First-principles data

Calculations on Ba₂NiTeO₆ (Fm3̄m) with r2SCAN+U yield a formation enthalpy of -2.20 eV atom⁻¹.

Calculations on La₈Al₂Ge (C2/m) with DFT (r2SCAN) yield a 5d-projected local density of states at the Fermi level per eV per lanthanum atom of 0.85, a 4f-projected local density of states at the Fermi level per eV per lanthanum atom of 0.099, a 3p-projected local density of states at the Fermi level per eV per aluminum atom of 0.24, a 4s-projected local density of states at the Fermi level per eV per germanium atom of 0.020 and a 4p-projected local density of states at the Fermi level per eV per germanium atom of 0.24.

Calculations on Hf₃Fe₂ (P4/mmm) with DFT (r2SCAN) yield a largest sphere-integrated spin magnetisation of 1.26 μB.

With r2SCAN+rVV10, we obtain for C2H2N4O3 (P21/c) a mean atoms-in-molecules (AIM) charge on C of 1.77 e, a mean atoms-in-molecules (AIM) charge on H of 0.56 e, a mean atoms-in-molecules (AIM) charge on O of -0.73 e and a mean atoms-in-molecules (AIM) charge on N of -0.62 e.

Calculations on LaYAg₂ (P4/mmm) with DFT (r2SCAN) yield an elastic shear modulus of 21.3 GPa, a Young modulus of 57.3 GPa, a Poisson ratio (ν) of 0.35, a mass density of 7.18 g/cc, a modulus of hydrostatic compression of 62.5 GPa and a universal anisotropy of 0.51.

Calculations on Tl₂AcNp₃O₁₂ (R3̄m) with DFT (r2SCAN) yield a volume per atom of 17.4 Å³ per atom.

With r2SCAN+rVV10, we obtain for C₁₇H₁₂N₂O (P1̄) a nearest-neighbour bond length d(C–H) of 1.08 Å, a nearest-neighbour bond length d(C–N) of 1.16 Å, a nearest-neighbour bond length d(C–O) of 1.34 Å and a closest C–C contact distance of 1.37 Å.

With r2SCAN+rVV10 shifted to the HSE06 gap, we obtain for CsMnScS₃ (Cmcm) an E_onset (direct absorption, α = 1/μm) of 2.93 eV, a computed absorption edge offset above E_g of 0.15 eV, an E_onset (direct absorption, α = 10/μm) of 3.14 eV, a direct-transition absorption coefficient α(589 nm) of 0.00 per μm and a maximum theoretical PV efficiency for a 0.5-micrometer-thick absorber (direct absorption only) of 5.6 %.

With r2SCAN+U, we obtain for NiGaF₆ (R3̄) an energy separation to the next valence band of the same spin of 0.01 eV.

With DFT (r2SCAN), we obtain for VFeRhIr (I4̄m2) a 3d-projected local density of states at the Fermi level per eV per vanadium atom of 0.92, a 3d-projected local density of states at the Fermi level per eV per iron atom of 0.66, a 4d-projected local density of states at the Fermi level per eV per rhodium atom of 0.49 and a 5d-projected local density of states at the Fermi level per eV per iridium atom of 0.51.

With DFT (r2SCAN), we obtain for CrPd₆Au₂ (P4₂/mnm) a mean atoms-in-molecules (AIM) charge on Cr of 1.08 e, a mean atoms-in-molecules (AIM) charge on Pd of -0.08 e and a mean atoms-in-molecules (AIM) charge on Au of -0.31 e.

Calculations on SrAl (Pmmn) with DFT (r2SCAN) yield a normalized volume derivative of the magnetic moment, (V/M)(dM/dV) of 1.26 and a modulus of hydrostatic compression of 32.4 GPa.